First-principles data

When the (100) surface of YCuO3 in Pnma (6.2 Å film) is calculated with r2SCAN meta-GGA, the calculated smallest direct gap is 0.567 eV.
We ran DFT (PBEsol) on Hf₃TaSb₄ in R3, #146 (remark: doubtful) and found that its energy of mixing from HfSb and TaSb in the P213 structure is -3.965 meV/atom.
We ran r2SCAN meta-GGA on Pt₆CuIn in P4/mmm, #123 and found that its lattice constant a is 3.953 Å and its lattice constant c is 7.865 Å.
When S-site As (site 5 of 5) in Zr₄S₅SeTe₂ in Pm, #6 (1 of 15 replaced) is calculated with r2SCAN+D3(BJ), the density of states within about 0.4 eV of the Fermi level is 0.147 states/eV per atom.
We ran r2SCAN+D3(BJ) on an isolated sheet of VSCl in C2/m, #12 (2-layer) and found that its electron affinity is 5.14 eV.
When a neutral Zn-on-Te antisite (site 3 of 3) in Zn4STe3 in R3m (32-atom cell, from the pure elements) is calculated with PET-MAD-S 1.6 (machine-learned potential), the formation energy is 3.53 eV.
When the (110) surface of CaIrO3 in Cmcm (9.0 Å film) is calculated with DFT (PBEsol), the work function is 4.82 eV.
We ran r2SCAN meta-GGA on the (1 1 0) Co₂PtNi₂ surface in I4/mmm, #139 (7.3 Å thin film) and found that its work function is 4.86 eV.
When the (010) surface of Sr2Pd2Zn3 in C2/m (10.3 Å film) is calculated with HSE06 hybrid DFT, the density of states within about 0.2 eV of the Fermi level is 0.376 states/eV per atom.
When LaFe₂Si in R3m, #160 is calculated with MGGAC, the density of states within about 0.4 eV of the Fermi level is 0.677 states/eV per atom, the spin polarisation near the Fermi level is -33.97 % and the largest spin moment on one atom is 2.544 μB.
We ran r2SCAN meta-GGA on ZrTi₂Ir₂RhIn₃ in Amm2, #38 and found that its energy of mixing from Zr3Ir2RhIn3 and Ti3Ir2RhIn3 in the P-62m structure is 13.29 meV/atom.
We ran DFT (PBEsol) on the (101̄0) Mg₃Y₃IrZn₂ surface in P6̄2m, #189 (18.5 Å thin film) and found that its density of states within about 0.2 eV of the Fermi level is 1.135 states/eV per atom.